{"formula": "CrFe3Nb2", "sg": "P63/mmc", "case": "hafnium replacing niobium, 1 of 12 replaced", "xc": "DFT (PBEsol)", "density of states within about 0.4 eV of the Fermi level [states/eV per atom]": 1.343, "spin polarisation near the Fermi level [%]": -11.54, "net spin moment of the cell [μB]": 10.71, "largest spin moment on one atom [μB]": 0.871}
{"formula": "CrB-type ScSi", "sg": "Cmcm", "case": "Be substituting for Si, 1 in 14", "xc": "MS1", "density of states within about 0.4 eV of the Fermi level [states/eV per atom]": 0.505}
{"formula": "Co4Ni3Pd3", "sg": "P3m1", "case": "zinc replacing palladium (site 3 of 3), dopant: Zn, 11.1%", "xc": "GAM", "density of states within about 0.4 eV of the Fermi level [states/eV per atom]": 1.122, "spin polarisation near the Fermi level [%]": -72.53, "largest spin moment on one atom [μB]": 1.975}
{"formula": "NbS3TeW", "sg": "Pm", "case": "neutral sulfur monovacancy (site 2 of 3), 36 atoms/cell", "xc": "HSE06+D3(BJ)", "density of states within about 0.4 eV of the Fermi level [states/eV per atom]": 0.273}
{"formula": "NiV2Se6", "sg": "C2/m", "xc": "rVV10", "density of states within about 0.4 eV of the Fermi level [states/eV per atom]": 0.395}
{"formula": "S2Se2SnV", "sg": "Pm", "case": "bismuth replacing tin (next to 1 S and 5 Se), dopant: Bi, 12.5%", "xc": "DFT-LDA", "remark": "doubtful: the cells may differ in a second way, such as a distortion that only some of them made, so their differences needn't come from the stated change", "density of states within about 0.4 eV of the Fermi level [states/eV per atom]": 0.515, "spin polarisation near the Fermi level [%]": 27.20, "net spin moment of the cell [μB]": 4.627, "largest spin moment on one atom [μB]": 1.139}
{"formula": "Zr2TiCN2", "sg": "P3m1", "xc": "DFT (PBEsol)", "density of states within about 0.4 eV of the Fermi level [states/eV per atom]": 0.311}
{"formula": "Ni4Pd3Al", "sg": "Fmmm", "xc": "HSEsol", "remark": "doubtful", "density of states within about 0.4 eV of the Fermi level [states/eV per atom]": 0.359}
{"formula": "PdAu2Cu2Zn2", "sg": "C2/m", "case": "In substituting for Zn, 1 in 8", "xc": "DFT (PBEsol)", "density of states within about 0.4 eV of the Fermi level [states/eV per atom]": 0.303}
{"formula": "GeTiZr", "sg": "I4/mmm", "case": "tungsten replacing titanium, 1 of 10 replaced", "xc": "DFT (PBEsol)", "density of states within about 0.4 eV of the Fermi level [states/eV per atom]": 0.822}
{"formula": "CuPd12Sb3", "sg": "P4/mmm", "case": "neutral antimony-on-palladium antisite defect (site 4 of 5), 32 atoms/cell", "xc": "BEEF-vdW", "density of states within about 0.4 eV of the Fermi level [states/eV per atom]": 0.477}
{"formula": "ordered Ba0.5Ca0.5ZnSn", "sg": "Imm2", "xc": "vdW-DF3-opt1", "density of states within about 0.4 eV of the Fermi level [states/eV per atom]": 0.319}
{"formula": "HfNi2Si2", "sg": "I4/mmm", "case": "In substituting for Si, 1 in 10", "xc": "r2SCAN meta-GGA", "density of states within about 0.4 eV of the Fermi level [states/eV per atom]": 0.549}
{"formula": "Ag3Pt", "sg": "Pm-3m", "xc": "vdW-DF2", "density of states within about 0.4 eV of the Fermi level [states/eV per atom]": 0.316}
{"formula": "Fe7Rh", "sg": "Im-3m", "case": "Co substituting for Rh, 1 in 4", "xc": "r2SCAN meta-GGA", "density of states within about 0.4 eV of the Fermi level [states/eV per atom]": 0.644, "spin polarisation near the Fermi level [%]": -57.21, "net spin moment of the cell [μB]": 80.61, "largest spin moment on one atom [μB]": 2.925}
{"formula": "Ag4CaLaMg2", "sg": "R-3m", "case": "neutral silver monovacancy (14-fold site), 32 atoms/cell", "xc": "HISS", "density of states within about 0.4 eV of the Fermi level [states/eV per atom]": 0.481}
{"formula": "ordered Hf0.75Zr0.25Se0.75Te1.25", "sg": "P3m1", "case": "bismuth replacing tellurium (site 1 of 5), 1 of 20 replaced", "xc": "r2SCAN+D3(BJ)", "density of states within about 0.4 eV of the Fermi level [states/eV per atom]": 0.181}
{"formula": "Pd2Sn", "sg": "Pnma", "case": "Al substituting for Sn, 1 in 8", "xc": "r2SCAN meta-GGA", "density of states within about 0.4 eV of the Fermi level [states/eV per atom]": 0.314}
{"formula": "Na2CoS2", "sg": "Ibam", "case": "Sb substituting for S, 1 in 12", "xc": "DFT-LDA", "density of states within about 0.4 eV of the Fermi level [states/eV per atom]": 0.741, "spin polarisation near the Fermi level [%]": -17.75, "net spin moment of the cell [μB]": 10.25, "largest spin moment on one atom [μB]": 1.734}
{"formula": "NbPd14Zn", "sg": "P4/mmm", "case": "neutral palladium monovacancy (site 4 of 5), 32 atoms/cell", "xc": "DFT (PBEsol)", "density of states within about 0.4 eV of the Fermi level [states/eV per atom]": 0.989}
{"formula": "InLa3O", "sg": "R-3m", "xc": "DFT (PBEsol)", "density of states within about 0.4 eV of the Fermi level [states/eV per atom]": 0.708}
{"formula": "Pd2Zn7Zr3", "sg": "C2/m", "case": "neutral zirconium monovacancy (15-fold site), 36 atoms/cell", "xc": "r2SCAN meta-GGA", "density of states within about 0.4 eV of the Fermi level [states/eV per atom]": 0.668}
{"formula": "ordered ScAs0.5Sb0.5", "sg": "P63/mmc", "case": "bismuth replacing antimony, 1 of 8 replaced", "xc": "r2SCAN meta-GGA", "remark": "doubtful", "density of states within about 0.4 eV of the Fermi level [states/eV per atom]": 0.208}
{"formula": "LaPo", "sg": "Fm-3m", "xc": "rev-vdW-DF2", "density of states within about 0.4 eV of the Fermi level [states/eV per atom]": 0.655}